Task: estimate the BEEF-vdW result for a (1 1 0)-oriented Ag4CoSc5 surface in P4/mmm, #123 (t_film = 9.2 Å).
Answer: DOS within ~0.2 eV of E_F 1.017 states/eV per atom, electron spin polarization in an energy window around E_F 0.09 % and maximum local spin moment 0.552 Bohr magnetons

Q: What does HSE give for a (1 1 0)-oriented PdPtSc2 surface in Fm-3m, #225 (t_film = 11.5 Å)?
A: The DOS within ~0.2 eV of E_F is 0.485 states/eV per atom.

Task: estimate the r²SCAN result for a (1 0 0)-oriented Cu4MnS5 surface in I-4, #82 (t_film = 8.1 Å).
Answer: DOS within ~0.2 eV of E_F 0.484 states/eV per atom, electron spin polarization in an energy window around E_F 35.37 % and maximum local spin moment 2.548 Bohr magnetons

Q: What does GGA-PBEsol give for a (1 1 0)-oriented AlIr2Mo surface in P4/mmm, #123 (t_film = 4.0 Å)?
A: The DOS within ~0.2 eV of E_F is 0.941 states/eV per atom.

Task: estimate the MGGAC result for a film with its surfaces parallel to the (010) planes of BiRh6Mg5 (roughly 13 Å in thickness, corresponding to a {110} face of the cubic parent).
Answer: DOS within ~0.2 eV of E_F 0.403 states/eV per atom

Q: What does DFT-LDA give for a (0 0 1)-oriented Rh surface (t_film = 5.7 Å)?
A: The DOS within ~0.2 eV of E_F is 1.548 states/eV per atom.

Q: What does r2SCAN+SOC give for a (10-10)-oriented Mn2Ge surface in P6_3/mmc, #194 (t_film = 3.6 Å)?
A: The DOS within ~0.2 eV of E_F is 0.707 states/eV per atom, the maximum local spin moment is 3.838 Bohr magnetons and the maximum absolute local orbital moment is 0.004 Bohr magnetons.

Task: estimate the WC result for Pb2Lu in I4/mmm, #139.
Answer: DOS within ~0.2 eV of E_F 0.906 states/eV per atom and mean carrier speed at the Fermi energy 6.162 10⁵ m/s

Task: estimate the vdW-DF3-opt1 result for a film with its surfaces parallel to the (10-10) planes of ZnHf2C (~8 Å thick, indexed on the ordered crystal's axes).
Answer: DOS within ~0.2 eV of E_F 0.698 states/eV per atom

Task: estimate the r²SCAN result for a (10-10)-oriented Sn2AlPd6 surface in P-62m, #189 (t_film = 6.1 Å).
Answer: DOS within ~0.2 eV of E_F 0.325 states/eV per atom

Q: What does MS-PBEl give for a (1 1 0)-oriented AlWTaTi surface in P4mm, #99 (t_film = 11.5 Å)?
A: The DOS within ~0.2 eV of E_F is 0.749 states/eV per atom.

Task: estimate the GGA-PBEsol result for a (1 1 0)-oriented PdRh4Ti5 surface in P4/mmm, #123 (t_film = 8.2 Å).
Answer: DOS within ~0.2 eV of E_F 0.992 states/eV per atom

Task: estimate the r²SCAN result for a film with its surfaces parallel to the (001) planes of AuLa (roughly 9 Å in thickness, outermost Au sites occupied by Cu).
Answer: DOS within ~0.2 eV of E_F 0.918 states/eV per atom

Task: estimate the GGA-PBEsol result for a (11-20)-oriented Ni4CoFe2 surface in R3m, #160 (t_film = 4.9 Å).
Answer: DOS within ~0.2 eV of E_F 1.428 states/eV per atom, electron spin polarization in an energy window around E_F -71.38 % and maximum local spin moment 2.951 Bohr magnetons

Q: What does r²SCAN give for the (100) surface of ScAlGe in Cmcm (5.9 Å film) (remark: doubtful)?
A: The DOS within ~0.2 eV of E_F is 0.523 states/eV per atom.

Task: estimate the DFT-LDA result for a film with its surfaces parallel to the (10-10) planes of Sn2ZnHf6 (around 13 Å in thickness, indices relative to the ordered structure's axes, outermost Sn exchanged for In) (remark: doubtful: the average over energy may be far from the value at the Fermi level itself, and can even change the other way).
Answer: DOS within ~0.2 eV of E_F 1.247 states/eV per atom